When HfSc2Mn3Ge3 (Amm2) is calculated with PBEsol, the alloy formation enthalpy from the P$\bar{6}$2m parent compounds ScMnGe and HfMnGe is -7.376 meV/atom, the Poisson's ratio (Hill) is 0.240, the polycrystalline longitudinal sound velocity is 5.597 km/s, the aggregate shear-wave velocity V$_S$ is 3.272 km/s and the Debye temperature from elastic constants is 432.3 K.